Q: What does DFT-PBEsol give for perovskite-type BaTiO₃ in which calcium replaces 1 of the barium atoms and hafnium replaces 1 of the titanium atoms in 8 formula units (one special quasirandom structure, stress-free) (remark: not checked against measurements)?
A: The E − 0.875 E(perovskite BaTiO₃) − 0.125 E(perovskite CaHfO₃) is 55.8 meV per formula unit.